Simulation summary

Sc$_{9}$Ni$_{2}$Sb$_{9}$ [No. 2] (treated as non-magnetic) was studied in r²SCAN, where its crystal density equals 5.68 g/cm^3, its atomization energy per atom equals 4.46 eV/atom and its DOS at the Fermi level equals 0.19 per eV per atom. K$_{2}$PdBi$_{2}$ [No. 65] was studied in r2SCAN+rVV10, where its DOS at the Fermi level equals 0.446 per eV per atom.